First-principles data

Calculations on Cs2AlBS4 (Fddd) with r2SCAN+rVV10 yield an electron mass parallel to the a-axis of 0.54 m0, an electron effective mass along b of 0.71 m0 and a c-axis electron effective mass of 2.7 m0.

Calculations on Ba3Rh2In3 (Cmcm) with DFT-r2SCAN yield a Ba 5d contribution to N(E$_F$) in states per eV per Ba atom of 0.55, a Rh 4d contribution to N(E$_F$) in states per eV per Rh atom of 0.57, an In 5s contribution to N(E$_F$) in states per eV per In atom of 0.042 and an In 5p contribution to N(E$_F$) in states per eV per In atom of 0.72.

With DFT-r2SCAN, we obtain for Y$_2$ScAgC (P4/mmm) a nearest-neighbour Sc–C distance of 2.22 Å, a nearest-neighbour Y–C distance of 2.47 Å and a nearest-neighbour Y–Ag distance of 3.32 Å.

With DFT-HSE06, we obtain for Tl$_2$ThCl$_6$ (P2$_1$/c) a theoretical electronic band gap of 5.2 eV.